Simulation summary

formula & symmetry & functional & result \\
\hline
rhombohedral COTi2 & R-3m & GGA-PBEsol & bulk resistivity at room temperature 13.4 micro-ohm cm \\
rhombohedral ClSbSnTe2 & R3m & r²SCAN+rVV10 & calculated Kane energy at the minimum direct band gap 0.63 eV \\